Compound & Symmetry & Case & Theory & Remark & Surface energy [J/m2] \\
\hline
Mo3Nb8CrO32 & No. 1 & (01-2) surface plane, NM calculation & r2SCAN meta-GGA & - & 0.53 \\
HgTa18Ge11 & No. 5 & (20-1) surface plane & r2SCAN meta-GGA & - & 1.72 \\
inverse perovskite Ba3SiO & - & (100) surface plane & r2SCAN meta-GGA & - & 0.47 \\
Mn5Fe5Ga2 & C2/m & (311) surface & r2SCAN meta-GGA & - & 1.82 \\
Mg2PN3 & Cmc21 & (100) surface & r²SCAN+rVV10 & - & 1.68 \\
Ti3W2O12 & Pbcn & (110) surface & r2SCAN meta-GGA & - & 0.76 \\
Hf2YB6 & No. 191 & (11-26) surface plane & GGA-PBEsol & - & 3.10 \\
CaAs & P-62m & (11-22) surface & r²SCAN+rVV10 & - & 0.94 \\
CuSbTe & No. 12 & (100) surface plane & optB86b-vdW & - & 0.21 \\
La3CoGe3 & C2/m & (20-1) surface & r2SCAN meta-GGA & - & 0.60 \\
TiZr4SiSb2 & No. 140 & (210) surface plane & r2SCAN meta-GGA & - & 1.66 \\
InYN2 & No. 33 & (010) surface plane & r2SCAN meta-GGA & - & 1.39 \\
Ag2Pt & No. 164 & (10-10) surface plane & r2SCAN meta-GGA & - & 1.27 \\
Co16ZnSi15 & Fm-3m & (111) surface & r2SCAN meta-GGA & - & 1.63 \\
Y5Ge3C & P63/mcm & (10-11) surface & r²SCAN+rVV10 & perhaps lowered by a distortion & 1.30 \\
BiPtSb & No. 198 & (201) surface plane & GGA-PBEsol & - & 0.85 \\